Computed values

Cd2ZnSe3 [Imm2, No. 44], Br_Se (next to 2 Cd and 2 Zn), 1 in 15 | BEEF-vdW (remark: doubtful: it includes the strain energy of another functional's geometry) | substitution energy: 0.41 eV
Ti2V3C4 [C2/m, No. 12], Cr_V (5-fold site), 1 in 9 | HSE06 | substitution energy: 2.34 eV